Formula  Symmetry  System  Theory  Remark  Result
Au8Ga2Sb  C2/m  (110) surface, 11.2 Å film  BEEF-vdW  doubtful: the cells may differ in a second way, such as a distortion that only some of them made, so their differences needn't come from the stated change  work function φ 4.8 eV
MgSc2Co(110)  #123  slab thickness = 4.4 Å  r²SCAN  -  density of states within about 0.2 eV of the Fermi energy 0.850 states/eV per atom; spin polarisation near the Fermi level 4.37 %; largest local spin magnetic moment μ_spin 0.855 μ_B
In8P3As4Sb  #160  Cu_i^{×} defect, 48-atom supercell, referenced to the pure elements  r²SCAN  -  defect formation enthalpy ΔHf 1.7 eV
MgH2OCl2  #62  Se_Cl defect (4-fold site), Se doping level: 12.5%  DD-RSH-CAM  doubtful  computed largest energy gap near the Fermi level 3.401 eV; total spin magnetic moment of the cell 0.333 μ_B; largest local spin magnetic moment μ_spin 0.205 μ_B
PtNi3Si4  #11  Sb_Si defect (next to 6 Ni and 2 Si), 1 of 16 replaced  r²SCAN  -  substitution energy E_sub 1.4 eV
Ta6WMo(100)  #139  slab thickness = 4.6 Å  r2SCAN+SOC  -  computed bandgap energy 0.0 eV
GdCuO2  #166  -  r²SCAN  -  elastic constant C33 264.4 GPa; elastic constant C44 12.52 GPa; largest local spin magnetic moment μ_spin 6.916 μ_B; Poisson's ratio (Voigt–Reuss–Hill average) 0.379
Hf2Zr4CO2  #12  -  PBEsol  -  bulk modulus 174 GPa
HfZr2CN2  #139  -  PET-OMAD-S (machine-learned potential)  -  mean atomic volume 12 Å³/atom
Sr4Au4BiSb  #83  -  SOGGA  -  heat of formation -0.7 eV per atom
Np2Pd2In  #127  -  PBEsol  not the ground state  a-axis lattice constant 7.507 angstrom; c-axis lattice parameter 3.770 angstrom
HfNb2Mo3N6  P312  Ta substituting for Nb (site 2 of 2), 1 in 6  r²SCAN  -  a-axis lattice constant 5.039 angstrom; c-axis lattice parameter 5.759 angstrom; mean distance between the dopant and its 6 nearest neighbours 2.196 angstrom; ΔV/V (per-atom volumes) -0.011 %
Mn2Ni9Sb  #123  Sn_Sb defect, 1 of 4 replaced  BEEF-vdW  doubtful: it includes the strain energy of another functional's geometry  substitution energy E_sub 0.0 eV
InGaAl2P4(100)  #121  slab thickness = 5.6 Å  PBEsol  -  specific surface energy 1.0 J/m2
La4Au2Ag3  #164  -  PBEsol  without LO-TO splitting  highest Γ-point phonon frequency 125 cm-1
LiNbWO6(100)  #113  slab thickness = 4.7 Å  r2SCAN+rVV10  -  computed bandgap energy 4.1 eV